| Crystal | Space group | Theory | Result |
|---|---|---|---|
| CaPd3Si2 | Imma, orthorhombic | DFT (r2SCAN) | PDOS(EF) of calcium 3d orbitals per eV per atom of Ca 0.40; PDOS(EF) of palladium 4d orbitals per eV per atom of Pd 0.19; PDOS(EF) of silicon 3p orbitals per eV per atom of Si 0.32 |
| HgPd4F12 | I4/mmm, tetragonal | DFT (r2SCAN) | PDOS(EF) of mercury 5d orbitals per eV per atom of Hg 0.002; PDOS(EF) of palladium 4d orbitals per eV per atom of Pd 0.24; PDOS(EF) of fluorine 2p orbitals per eV per atom of F 0.043 |
| WPt12Cu3 | P4/mmm | DFT (r2SCAN) | PDOS(EF) of tungsten 5d orbitals per eV per atom of W 0.84; PDOS(EF) of platinum 5d orbitals per eV per atom of Pt 0.77; PDOS(EF) of copper 3d orbitals per eV per atom of Cu 0.27 |
| ThIrGa | P-62m, hexagonal | DFT (r2SCAN) | PDOS(EF) of thorium 6d orbitals per eV per atom of Th 0.58; PDOS(EF) of thorium 5f orbitals per eV per atom of Th 0.25; PDOS(EF) of iridium 5d orbitals per eV per atom of Ir 0.27; PDOS(EF) of gallium 4s orbitals per eV per atom of Ga 0.042; PDOS(EF) of gallium 4p orbitals per eV per atom of Ga 0.44 |
| Ag2Ga5 | C2/m, monoclinic | DFT (r2SCAN) | PDOS(EF) of silver 4d orbitals per eV per atom of Ag 0.069; PDOS(EF) of gallium 4s orbitals per eV per atom of Ga 0.12; PDOS(EF) of gallium 4p orbitals per eV per atom of Ga 0.27 |
| Hf3ZrBN3 | Pm-3m, cubic | DFT (r2SCAN) | PDOS(EF) of hafnium 5d orbitals per eV per atom of Hf 0.29; PDOS(EF) of zirconium 4d orbitals per eV per atom of Zr 0.57; PDOS(EF) of boron 2p orbitals per eV per atom of B 0.28; PDOS(EF) of nitrogen 2p orbitals per eV per atom of N 0.096 |
| La4PdAl | P21/m | DFT (r2SCAN) | PDOS(EF) of lanthanum 5d orbitals per eV per atom of La 1.05; PDOS(EF) of lanthanum 4f orbitals per eV per atom of La 0.11; PDOS(EF) of palladium 4d orbitals per eV per atom of Pd 0.16; PDOS(EF) of aluminum 3p orbitals per eV per atom of Al 0.38 |
| MgCo2B2 | Fddd, orthorhombic | DFT (r2SCAN) | PDOS(EF) of cobalt 3d orbitals per eV per atom of Co 0.13; PDOS(EF) of boron 2p orbitals per eV per atom of B 0.068 |
| LaPd2Sn | Pnma, orthorhombic | DFT (r2SCAN) | PDOS(EF) of lanthanum 5d orbitals per eV per atom of La 0.44; PDOS(EF) of lanthanum 4f orbitals per eV per atom of La 0.040; PDOS(EF) of palladium 4d orbitals per eV per atom of Pd 0.13; PDOS(EF) of tin 5s orbitals per eV per atom of Sn 0.015; PDOS(EF) of tin 5p orbitals per eV per atom of Sn 0.33 |
| Sc4GeSe3 | Cmmm, orthorhombic | DFT (r2SCAN) | PDOS(EF) of scandium 3d orbitals per eV per atom of Sc 0.69; PDOS(EF) of germanium 4s orbitals per eV per atom of Ge 0.003; PDOS(EF) of germanium 4p orbitals per eV per atom of Ge 0.080; PDOS(EF) of selenium 4p orbitals per eV per atom of Se 0.058 |
| Sc6SnSe4 | Cmcm, orthorhombic | DFT (r2SCAN) | PDOS(EF) of scandium 3d orbitals per eV per atom of Sc 1.00; PDOS(EF) of tin 5s orbitals per eV per atom of Sn 0.011; PDOS(EF) of tin 5p orbitals per eV per atom of Sn 0.14; PDOS(EF) of selenium 4p orbitals per eV per atom of Se 0.059 |
| Sr4Zn3Si | Pmm2, orthorhombic | DFT (r2SCAN) | PDOS(EF) of strontium 4d orbitals per eV per atom of Sr 0.67; PDOS(EF) of zinc 3d orbitals per eV per atom of Zn 0.006; PDOS(EF) of silicon 3p orbitals per eV per atom of Si 0.45 |
| CaNi12B6 | R-3m | DFT (r2SCAN) | PDOS(EF) of calcium 3d orbitals per eV per atom of Ca 0.13; PDOS(EF) of nickel 3d orbitals per eV per atom of Ni 0.51; PDOS(EF) of boron 2p orbitals per eV per atom of B 0.25 |
| Zr3Ir2Zn | Pmma, orthorhombic | DFT (r2SCAN) | PDOS(EF) of zirconium 4d orbitals per eV per atom of Zr 0.49; PDOS(EF) of iridium 5d orbitals per eV per atom of Ir 0.19; PDOS(EF) of zinc 3d orbitals per eV per atom of Zn 0.008 |
| CaIn2Ga2 | I4/mmm, tetragonal | DFT (r2SCAN) | PDOS(EF) of calcium 3d orbitals per eV per atom of Ca 0.15; PDOS(EF) of indium 5s orbitals per eV per atom of In 0.084; PDOS(EF) of indium 5p orbitals per eV per atom of In 0.14; PDOS(EF) of gallium 4s orbitals per eV per atom of Ga 0.058; PDOS(EF) of gallium 4p orbitals per eV per atom of Ga 0.19 |
| Ti3AuC | P21/m | DFT (r2SCAN) | PDOS(EF) of titanium 3d orbitals per eV per atom of Ti 0.83; PDOS(EF) of gold 5d orbitals per eV per atom of Au 0.11; PDOS(EF) of carbon 2p orbitals per eV per atom of C 0.057 |
| CrMnSb2 | P-3m1 | DFT (r2SCAN) | PDOS(EF) of chromium 3d orbitals per eV per atom of Cr 0.36; PDOS(EF) of manganese 3d orbitals per eV per atom of Mn 0.22; PDOS(EF) of antimony 5s orbitals per eV per atom of Sb 0.049; PDOS(EF) of antimony 5p orbitals per eV per atom of Sb 0.32 |
| CaAg2In4 | Pnma, orthorhombic | DFT (r2SCAN) | PDOS(EF) of calcium 3d orbitals per eV per atom of Ca 0.29; PDOS(EF) of silver 4d orbitals per eV per atom of Ag 0.047; PDOS(EF) of indium 5s orbitals per eV per atom of In 0.079; PDOS(EF) of indium 5p orbitals per eV per atom of In 0.32 |
| Ca2Pd3AgAl4 | P-4m2, tetragonal | DFT (r2SCAN) | PDOS(EF) of calcium 3d orbitals per eV per atom of Ca 0.46; PDOS(EF) of palladium 4d orbitals per eV per atom of Pd 0.20; PDOS(EF) of silver 4d orbitals per eV per atom of Ag 0.069; PDOS(EF) of aluminum 3p orbitals per eV per atom of Al 0.60 |
| RuPt4 | R-3m, rhombohedral | DFT (r2SCAN) | PDOS(EF) of ruthenium 4d orbitals per eV per atom of Ru 1.62; PDOS(EF) of platinum 5d orbitals per eV per atom of Pt 1.23 |
| Zr5In2Si2 | Cmce, orthorhombic | DFT (r2SCAN) | PDOS(EF) of zirconium 4d orbitals per eV per atom of Zr 0.77; PDOS(EF) of indium 5s orbitals per eV per atom of In 0.042; PDOS(EF) of indium 5p orbitals per eV per atom of In 0.28; PDOS(EF) of silicon 3p orbitals per eV per atom of Si 0.058 |
| BaPd4Pt | Cmmm | DFT (r2SCAN) | PDOS(EF) of barium 5d orbitals per eV per atom of Ba 0.19; PDOS(EF) of palladium 4d orbitals per eV per atom of Pd 0.83; PDOS(EF) of platinum 5d orbitals per eV per atom of Pt 0.93 |
| La6ZnAl3 | P2_1/m, monoclinic | DFT (r2SCAN) | PDOS(EF) of lanthanum 5d orbitals per eV per atom of La 0.92; PDOS(EF) of lanthanum 4f orbitals per eV per atom of La 0.10; PDOS(EF) of zinc 3d orbitals per eV per atom of Zn 0.016; PDOS(EF) of aluminum 3p orbitals per eV per atom of Al 0.34 |
| Ca2AgSi | P21/m | DFT (r2SCAN) | PDOS(EF) of calcium 3d orbitals per eV per atom of Ca 0.40; PDOS(EF) of silver 4d orbitals per eV per atom of Ag 0.042; PDOS(EF) of silicon 3p orbitals per eV per atom of Si 0.79 |